We ran DFT-PBEsol on YLuNbAsO8 (I-4m2, no. 119) and found that its elastic constant C13 is 91.20 GPa, its elastic constant C33 is 314.9 GPa, its elastic constant C44 is 40.88 GPa, its ν (Hill average) is 0.340, its polycrystalline P-wave velocity is 5.950 km s⁻¹ and its S-wave velocity of the polycrystalline material is 2.933 km s⁻¹.
When Ba2LaAsO6 (C2/m) is calculated with SG4 (remark: doubtful), the harmonic mean of the directional hole effective masses is 1.679 m_0.
When Sr2PdCu (R3m, no. 160) is calculated with r²SCAN+SOC, the electronic density of states near the Fermi level (within about 0.2 eV) is 0.652 states/eV per atom and the average vF is 4.905 10⁵ m/s.
We ran DFT-PBEsol on Cs2Rb2CdP2 (R-3m, no. 166) and found that its Debye temperature from elastic constants is 131.6 K.
We ran DFT (r2SCAN) on PbSi4C4Sn (P3m1) (on the lattice of GeSi4C4Sn) (remark: without LO-TO splitting) and found that its ω_max(Γ) is 923 cm⁻¹.
We ran DFT (LDA) on CaAsPN4 (Cc, no. 9) (remark: doubtful: it includes the strain energy of another functional's geometry) and found that its formation enthalpy is -0.66 eV/atom.
We ran MS2 on Hf2PdN (P63/mmc, no. 194) and found that its formation enthalpy is -1.16 eV/atom.
When Ta2NbWSe6 (R3, no. 146) is calculated with PET-OMAD-S (machine-learned potential), the lowest q = 0 optical phonon frequency ν_opt (minus sign if imaginary) is 84.37 cm⁻¹.
We ran DFT-PBEsol on YZnAs (P-6m2, no. 187) and found that its bulk modulus B is 83 GPa.
We ran hybrid DFT (HSE06) on Au3NbSe3Te (R3m, no. 160) and found that its calculated band-gap energy is 1.45 eV.
We ran HISS+SOC on ZnGa2Se2S2 (C2, no. 5) and found that its polycrystalline P-wave velocity is 4.521 km s⁻¹, its S-wave velocity of the polycrystalline material is 2.619 km s⁻¹ and its Debye temperature from elastic constants is 307.9 K.
We ran DFT (r2SCAN) on Be2Zn3S2Se3 (R3m, no. 160) and found that its harmonic mean of the directional hole effective masses is 0.393 m_0.